First-principles data

r2SCAN+rVV10 predicts that a t-HfO2 (112) slab in vacuum (P42/nmc, 8 cation layers) (hkl for a 3.6 × 3.6 × 5.2 Å cell, 1 O_ads (peroxo) per 36 Å² cell per side) (remark: not checked against measurements) has a modulus of the in-plane polar displacement u_IP (cations relative to anions, slab centre) of 0.050 Å and a magnitude of the out-of-plane cation–anion polar displacement at the film center of 0.000 Å.